Calculated properties

Q: What does PET-OMAD-S (machine-learned potential) give for the (110) surface of W6Mo in C2/m (8.7 Å film)?
A: The surface energy is 3.69 J/m2.

Q: What does hybrid DFT (HSE06) give for the (11-20) surface of YAgSe2 in P-3m1 (8.0 Å film)?
A: The surface energy is 0.54 J/m2.

Task: estimate the GAM result for the (11-20) surface of CdSnO3 in R3c (11.1 Å film) (remark: doubtful: it includes the strain energy of another functional's geometry).
Answer: surface energy 0.91 J/m2

Q: What does DFT-PBEsol give for a (110) slab of orthorhombic GaAlNAs in P2221 (7.1 Å film)?
A: The surface energy is 0.38 J/m2.

Task: estimate the DFT (r2SCAN) result for the (010) surface of HfAs in Cmcm (9.7 Å film).
Answer: surface energy 1.18 J/m2

Task: estimate the hybrid DFT (HSE06) result for a (100) slab of tetragonal AgTlI2 in I4/mcm (8.2 Å film).
Answer: surface energy 0.07 J/m2

Task: estimate the DFT (r2SCAN) result for a (001) slab of monoclinic Ti2W2C3 in C2/m (5.1 Å film).
Answer: surface energy 2.76 J/m2

Task: estimate the rev-vdW-DF2 result for a (0001) slab of rhombohedral Au in R-3m (14.3 Å film) (remark: doubtful: it includes the strain energy of another functional's geometry).
Answer: surface energy 1.08 J/m2
Experiment gives Au (fcc, Fm-3m) a mean surface energy of 1.4 J/m² (solid surface tension).

Task: estimate the DFT-PBEsol result for a (100) slab of monoclinic Zr2In in C2/m (11.5 Å film).
Answer: surface energy 1.51 J/m2

Task: estimate the DFT-PBEsol result for a (100) slab of tetragonal MoPtNi2 in I4/mmm (3.7 Å film).
Answer: surface energy 2.76 J/m2

Q: What does DFT-PBEsol give for the (010) surface of Ti4Ni2P3 in Amm2 (16.1 Å film)?
A: The surface energy is 2.40 J/m2.

Task: estimate the DFT (LDA) result for a (100) slab of orthorhombic Pd3Se2 in Cmcm (7.1 Å film) (remark: doubtful: it includes the strain energy of another functional's geometry).
Answer: surface energy 0.79 J/m2

Q: What does PET-OMat-S (machine-learned potential) give for a (110) slab of tetragonal Zr2TaFe in P4mm (8.8 Å film)?
A: The surface energy is 1.56 J/m2.

Q: What does DFT-PBEsol give for a (110) slab of tetragonal AlN in P42/mnm (9.4 Å film)?
A: The surface energy is 2.48 J/m2.

Task: estimate the DFT-PBEsol result for a (11-20) slab of rhombohedral FeCoPtNi in R3m (6.5 Å film).
Answer: surface energy 2.33 J/m2

Q: What does DFT (r2SCAN) give for the (010) surface of Sr3Au2Ga4 in C2/m (9.0 Å film)?
A: The surface energy is 0.92 J/m2.

Q: What does SOGGA give for a (10-10) slab of hexagonal Ta2AgAl3 in P63/mmc (4.5 Å film) (remark: doubtful: it includes the strain energy of another functional's geometry)?
A: The surface energy is 2.36 J/m2.

Q: What does HSE12s give for the (10-10) surface of TaMo7 in R-3m (6.4 Å film) (remark: doubtful: it includes the strain energy of another functional's geometry)?
A: The surface energy is 3.58 J/m2.

Task: estimate the DFT (r2SCAN) result for a (100) slab of tetragonal Cu3In in I4/mmm (5.7 Å film).
Answer: surface energy 1.30 J/m2

Task: estimate the rMS-RPBEl result for a (100) slab of orthorhombic Sr2Cu2Zn in Immm (8.5 Å film) (remark: doubtful: it includes the strain energy of another functional's geometry).
Answer: surface energy 0.66 J/m2

Task: estimate the r2SCAN+rVV10 result for a (110) slab of tetragonal Ru2PtNiAl4 in P4/mmm (4.3 Å film).
Answer: surface energy 2.42 J/m2

Q: What does BEEF-vdW give for a (001) slab of orthorhombic TaMoB in Cmcm (7.9 Å film) (remark: doubtful: it includes the strain energy of another functional's geometry)?
A: The surface energy is 3.63 J/m2.

Q: What does hybrid DFT (HSE06) give for a (110) slab of tetragonal ScZrRuAg in P4mm (4.5 Å film) (remark: doubtful: it includes the strain energy of another functional's geometry)?
A: The surface energy is 1.42 J/m2.

Task: estimate the r2SCAN+SOC result for a (001) slab of orthorhombic Pb2CdS3 in Cmcm (11.7 Å film) (remark: doubtful: it includes the strain energy of another functional's geometry).
Answer: surface energy 0.14 J/m2

Q: What does DFT-PBEsol give for a (100) slab of tetragonal MoRh2Co in I4/mmm (7.5 Å film)?
A: The surface energy is 3.02 J/m2.

Q: What does r2SCAN+SOC give for a (10-10) slab of hexagonal Mg3Ru2PtSn3 in P-62m (19.4 Å film) (remark: doubtful: it includes the strain energy of another functional's geometry)?
A: The surface energy is 1.17 J/m2.

Q: What does hybrid DFT (HSE06) give for a (100) slab of orthorhombic NbCoGe in Pnma (9.4 Å film) (remark: doubtful: it includes the strain energy of another functional's geometry)?
A: The surface energy is 2.86 J/m2.

Q: What does SevenNet-0 (machine-learned potential) give for a (110) slab of cubic ZrTiMoPd in F-43m (4.5 Å film)?
A: The surface energy is 1.58 J/m2.

Task: estimate the DFT-PBEsol result for a (100) slab of tetragonal AlBAs2 in P-4m2 (16.4 Å film).
Answer: surface energy 0.83 J/m2

Q: What does PET-OMAD-S (machine-learned potential) give for the (11-20) surface of PtCuAl3 in P3m1 (4.2 Å film)?
A: The surface energy is 1.34 J/m2.

Task: estimate the PET-OMat-S (machine-learned potential) result for a (010) slab of monoclinic TiTaAl2C4 in C2/m (7.7 Å film).
Answer: surface energy 2.46 J/m2

Task: estimate the PBEsol+D3(BJ) result for a (110) slab of orthorhombic InGaAlP3 in Cmc21 (7.7 Å film) (remark: doubtful: it includes the strain energy of another functional's geometry).
Answer: surface energy 1.04 J/m2